Computed values

When (ethylcyclopentadienyl)(pyrrolyl)ruthenium adsorbed on a full inhibitor layer of bis(dimethylamino)dimethylsilane (bound by SiMe2(NMe2)2 → SiC4H12N* + C2H6N*; 1.1 per nm²) on clean TiN(100) surface (1.78 nm² supercell) is calculated with r²SCAN+rVV10 (remark: its electronic state is in doubt), the closest N···Ti contact, N of the molecule to Ti of the surface is 3.10 angstrom, the Δz of the precursor's Ru from the undisturbed layer's top heavy atom, positive above it is 2.3 angstrom and the net QTAIM (Bader) charge of the adsorbed species is 0.00 e.
When the reaction Hf(MeCp)2Me2 → C14H19Hf* + H* (by C-H scission; Hf(MeCp)2Me2 = dimethylbis(methylcyclopentadienyl)hafnium) at a full inhibitor layer of butanethiol (bound by BuSH → C4H9S* + ½ H2; 6.1 per nm²), less one molecule per cell, on bare (110) face of tungsten (at a gas pressure of 10 Pa, in a 1.48 nm² simulation cell) is calculated with transition-state theory on optB88-vdW//r²SCAN+rVV10 (remark: not checked against measurements; a product has no bond to the surface, and might desorb; the reference layer relaxed to a lower form; with estimated vibrations), the base-10 logarithm of the reverse rate coefficient in s⁻¹ at 250 °C is 1.5.
We ran r²SCAN+rVV10 on the reaction Cl* + HfCp(NMe2)3 → NMe2* + Hf(C5H5)Cl(NMe2)2 (HfCp(NMe2)3 = (cyclopentadienyl)tris(dimethylamido)hafnium) on Cl- and NH-capped β-Si3N4(0001) (6.0 and 6.0 sites/nm², respectively) (1.50 nm² supercell) (remark: this method missed its lab check on barriers) and found that its activation energy from the adsorbed state is 2.70 eV and its ETS relative to the separated reactants is 2.07 eV.
When bis(ethylcyclopentadienyl)ruthenium adsorbed on θ-TaN(0001), with a full layer of NH in the places of the next N (at a gas pressure of 10 Pa, in a 0.89 nm² simulation cell) is calculated with transition-state theory on optB88-vdW//r²SCAN+rVV10 (remark: not checked against measurements; a structure isn't fully relaxed; crowded by its periodic images; its electronic state is in doubt), the log10(θ) at adsorption-desorption equilibrium for the intact molecule, 250 °C, reactions ignored is -2.9.
We ran transition-state theory on rev-vdW-DF2//r²SCAN+rVV10 on RuO4 adsorbed on H–Si(110) (every top-layer Si singly H-terminated) (1.25 nm² supercell) (remark: not checked against measurements; a lower, reacted state exists; an electron probably moves on adsorption) and found that its Arrhenius Ea for molecular desorption at 250 °C is 0.20 eV, its log10 k_des (k_des in s⁻¹) for desorption of the intact molecule at 150 °C is 12.4 and its log10 k_des (k_des in s⁻¹) for desorption of the intact molecule at 250 °C is 12.9.
When the reaction MoCl5 → MoCl4* + Cl* at a full inhibitor layer of bis(dimethylamino)dimethylsilane (bound by SiMe2(NMe2)2 + H* → SiC4H12N* + C2H7N; 1.7 per nm²), less one molecule per cell, on a-HfO2 (6.7 OH/nm²) (1.19 nm² supercell) is calculated with HSE06-D3(BJ)//r²SCAN+rVV10 (remark: not checked against measurements; in the adsorbed product the ligand only bridges to the surface; one patch of a glass that a learned potential made), the reaction energy from the separated reactants to the adsorbed products is -2.39 eV.
We ran r²SCAN+rVV10 on the reaction O-[C3H9Si]* + AlHMe2 → O-AlHMe* + [C3H9Si]Me (AlHMe2 = hydridodimethylaluminium) at a full inhibitor layer of (dimethylamino)trimethylsilane (bound by SiMe3(NMe2) + H* → SiC3H9* + C2H7N; 2.8 per nm²), less one molecule per cell, on a-SiO2 (4.1 OH/nm²) (1.45 nm² supercell) (remark: not checked against measurements; one patch of a glass that a learned potential made; the slab has a lower form) and found that its ETS relative to the separated reactants is 0.61 eV, its activation energy from the adsorbed state is 1.60 eV, its reaction energy from the separated reactants to the adsorbed products is -0.48 eV and its reaction energy to the fully separated products, referenced to the separated reactants is -0.52 eV.
When tricarbonyl(trimethylenemethane)ruthenium adsorbed on bare (100) face of copper (1.01 nm² supercell) is calculated with r²SCAN+rVV10 (remark: the adsorbed molecule has a nearly broken bond), the adsorption-induced change in cell dipole moment, positive with the positive end outward is -0.02 e Å, the work function change upon adsorption is -0.02 eV, the shift in the adsorption energy due to zero-point vibrations is -0.14 eV and the entropy change upon adsorption within the harmonic approximation, T = 250 °C, p = 1 bar is -181 J/(mol K).
We ran optB88-vdW//r²SCAN+rVV10 on the reaction Ru(tmm)(CO)3 → C7H5O3Ru* + H* (by C-H scission; Ru(tmm)(CO)3 = tricarbonyl(trimethylenemethane)ruthenium) at a full inhibitor layer of 1-hexene (bound by BuCHCH2 → C6H11* + ½ H2; 4.4 per nm²), less one molecule per cell, on bare (0001) face of ruthenium (1.57 nm² supercell) (remark: not checked against measurements) and found that its reaction energy from the separated reactants to the adsorbed products is -0.67 eV.
We ran HSE06-D3(BJ)//r²SCAN+rVV10 on the reaction [C8H18O3P]H* + MoCl5 → [C8H18O3P]MoCl4* + HCl at a full inhibitor layer of octylphosphonic acid (bound by OctPO3H2 → OctPO3H2*; 4.5 per nm²) on a-Al2O3 (7.2 OH/nm²) (1.11 nm² supercell) (remark: not checked against measurements; from a constrained structure, not a true saddle; one patch of a glass that a learned potential made; the reference layer relaxed to a lower form; the slab has a lower form) and found that its ETS relative to the separated reactants is 2.19 eV and its activation energy from the adsorbed state is 2.81 eV.
We ran transition-state theory on rev-vdW-DF2//r²SCAN+rVV10 on the reaction Ru(EtCp)* + H2 → RuH* + EtCpH on amorphous MoO3 with 4.1 OH per nm² (a model of molybdenum's native oxide), carrying the product of O-H* + Ru(EtCp)(NC4H4) → O-Ru(EtCp)* + pyrrole (at a gas pressure of 10 Pa, in a 1.46 nm² simulation cell) (remark: not checked against measurements; from a constrained structure, not a true saddle; one patch of a glass that a learned potential made; the precursor's own reaction is doubtful; with estimated vibrations) and found that its log10 of the surface reaction rate constant relative to the adsorbed state, k in s⁻¹, T = 250 °C is 4.9.
We ran r²SCAN+rVV10 on the reaction [C12H28NSi]* + Mo(CO)6 → [C12H28NSi]Mo(CO)5* + CO at a full inhibitor layer of (dimethylamino)dimethyl(octyl)silane (bound by SiMe2(nOct)(NMe2) → SiC12H28N* + ½ H2; 2.6 per nm²) on bare (110) face of molybdenum (1.54 nm² supercell) (remark: not checked against measurements; from a constrained structure, not a true saddle) and found that its ETS relative to the separated reactants is 1.19 eV and its activation energy from the adsorbed state is 1.74 eV.
When MoCl5 adsorbed on a full inhibitor layer of butylphosphonic acid (bound by BuPO3H2 → PC4H10O3* + ½ H2; 4.8 per nm²), less one molecule per cell, on bare (111) face of platinum (1.67 nm² supercell) is calculated with transition-state theory on optB88-vdW//r²SCAN+rVV10 (remark: not checked against measurements; the reference layer relaxed to a lower form; with estimated vibrations), the Arrhenius Ea for molecular desorption at 400 °C is 1.65 eV, the log10 k_des (k_des in s⁻¹) for desorption of the intact molecule at 250 °C is 2.2, the log10 k_des (k_des in s⁻¹) for desorption of the intact molecule at 400 °C is 5.8 and the log10 k_des (k_des in s⁻¹) for desorption of the intact molecule at 550 °C is 8.0.
When the reaction O-H* + Mo(NMe2)4 → O-Mo(NMe2)3* + HNMe2 (Mo(NMe2)4 = tetrakis(dimethylamido)molybdenum) on a-WO3 surface (4.1 OH nm⁻²) representing the native oxide of tungsten (at a gas pressure of 10 Pa, in a 1.46 nm² simulation cell) is calculated with transition-state theory on HSE06-D3(BJ)//r²SCAN+rVV10 (remark: not checked against measurements; its electronic state is in doubt; one patch of a glass that a learned potential made), the Arrhenius activation energy for desorption of the gaseous product at 250 °C is 0.72 eV and the log10[k_des(product) (s⁻¹)] at 250 °C is 11.6.
We ran optB88-vdW//r²SCAN+rVV10 on the reaction O-H* + Hf(NMe2)4 → O-Hf(NMe2)3* + HNMe2 (Hf(NMe2)4 = tetrakis(dimethylamido)hafnium) at a full inhibitor layer of butylphosphonic acid (bound by BuPO3H2 → PC4H10O3* + H*; 2.8 per nm²), less one molecule per cell, on (0001) surface of wurtzite CoO bearing 5.7 bridging OH groups per square nanometre, representing cobalt native oxide (1.40 nm² supercell) (remark: not checked against measurements; a product has no bond to the surface, and might desorb; this method nearly closes the oxide's gap) and found that its reaction energy from the separated reactants to the adsorbed products is -2.21 eV and its reaction energy to the fully separated products, referenced to the separated reactants is -1.50 eV.
When the reaction [C6H6N]* + MoO2Cl2 → Cl* + [C6H6N]MoO2Cl at a full inhibitor layer of aniline (bound by aniline → C6H6N* + ½ H2; 3.0 per nm²) on bare Rh(111) (0.99 nm² cell) is calculated with r²SCAN+rVV10 (remark: an unconfirmed saddle; r2SCAN+rVV10's magnetism here may be an artefact), the net Bader charge of the reacting Rh atom at the TS is 0.29 e, the net Bader charge of the reacting N atom at the TS is -1.09 e, the net Bader charge of the reacting Mo atom at the TS is 2.46 e and the net Bader charge of the reacting Cl atom at the TS is -0.50 e.